We ran RPBE on r²SCAN geometries on P on Zr's site in amorphous Ni50Zr50 (mean over sites) (remark: not checked against measurements; a learned potential made the glass; only 2 sites gave a value) and found that its substitutional energy with respect to bulk phosphorus and bulk zirconium is -0.97 eV.